At the DFT (r2SCAN) level, marcasite chromium diantimonide shows a mean Bader basin volume (Cr) of 13.2 Å³ and a mean Bader basin volume (Sb) of 28.5 Å³. At the r2SCAN + SOC level, C17H15NO (space group P-1) shows a r2SCAN gap with the coupling of 3.08 eV. At the r2SCAN+rVV10 level, Sn₂PaNa₃Te₆ (space group No. 12) shows an electron density of states mass of 22 m_e, an effective density of conduction states at 300 K of 2.7e+21 per cm³, a distance to the next conduction band of 0.06 eV, a hole mass of 0.59 m_e, a hole density of states mass of 1.6 m_e and an effective density of valence states at 300 K of 5.3e+19 per cm³. At the r2SCAN+U level, FeCuY₂O₆ (space group No. 14) shows an elastic constant (C11) of 291 GPa, an elastic constant (C12) of 148 GPa, an elastic constant (C13) of 125 GPa, an elastic constant (C22) of 294 GPa, an elastic constant (C23) of 141 GPa and an elastic constant (C33) of 296 GPa. At the DFT (r2SCAN) level, Cu₄Pt₃Ni (space group No. 71) shows a resistivity times mean free path along worst axis of 21.9 ×10⁻¹⁶ Ω m². According to DFT (r2SCAN), Zn₆ZrHf (space group No. 187) has a unscreened plasma energy of free electrons of 4.37 eV, a least unscreened plasma energy over polarisations of 4.17 eV, a lowest plasmon of 15.20 eV, a plasmonic quality −ε1/ε2 at 633 nm of 0.04, a sunlight absorbed by an opaque piece of 43 % and a daylight through a 10 nm film of 26 %. At the DFT (r2SCAN) level, RhNi₈La₃ (space group No. 166) shows a volume of 15.4 Å³ per atom. According to DFT (r2SCAN), InSc₂N (space group No. 63) has a permittivity at 633 nm (ε1) of 4.7 and a permittivity at 633 nm (ε2) of 14. According to DFT (r2SCAN), CaScAlSiO6 (space group C2) has a r2SCAN gap without the coupling of 5.35 eV. At the r2SCAN+U+rVV10 level, C₁₄H₂₆CoO₂₀S₂ (space group No. 2) shows a mean Bader charge (Co) of 1.51 e, a mean Bader charge (H) of 0.52 e, a mean Bader charge (C) of 0.30 e, a mean Bader charge (O) of -1.29 e and a mean Bader charge (S) of 3.36 e. At the DFT (r2SCAN) level, GaZn₂Ag₂Mg₄ (space group No. 2) shows a colour CIELAB (L*) of 91, a colour CIELAB (a*) of 0.00, a colour CIELAB (b*) of 0.00 and a colour CIELAB (C*) of 0.00. According to DFT (r2SCAN), Ga₄CuRh₃Y₂ (space group No. 115) has a plasma frequency of 4.36 eV, a rms Fermi velocity of 4.65 ×10⁵ m/s, a resistivity times mean free path of 12.8 ×10⁻¹⁶ Ω m², a lowest plasma frequency of 3.06 eV, a highest plasma frequency of 4.88 eV and a resistivity times mean free path along best axis of 10.2 ×10⁻¹⁶ Ω m². According to DFT (r2SCAN), AgNa₂Rb₃F₉ (space group No. 12) has a states at the Fermi level per eV per atom of its element (Ag 4d) of 1.49 and a states at the Fermi level per eV per atom of its element (F 2p) of 0.78. At the DFT (r2SCAN) level, SrPd2Ge (space group Pmmn) shows a formation energy of -0.72 eV per atom. At the r2SCAN+U level, BiMnO₅As (space group No. 2) shows a hole mass (at 12° from the normal to the ac plane) of 15 m_e. At the DFT (r2SCAN) level, Fe₆MgSc₁₂ (space group No. 204) shows a field gradient Vzz (Sc) of -2.63 ×10²¹ V/m², a field gradient's asymmetry (Sc) of 0.11, a quadrupole coupling size (Sc) of 14.0 MHz, a highest NQR line (Sc) of 3.00 MHz, a field gradient Vzz (Mg) of 0.00 ×10²¹ V/m² and a field gradient Vzz (Fe) of -4.24 ×10²¹ V/m².